* AgNaIn2Se4 (I-42m): MN15 computed band gap 2.4 eV
* Cr2TiTe2Se2 (Cm), -1.5% uniaxial deformation along [100]: DFT (PBEsol) unit-cell parameter a 13.41 angstrom, b-axis lattice constant 3.722 angstrom, unit-cell edge length c 6.664 angstrom, D_calc 6.450 g/cm^3, mean nearest-neighbour (NN) spacing 2.563 angstrom, d_min(Ti–first shell) 2.548 angstrom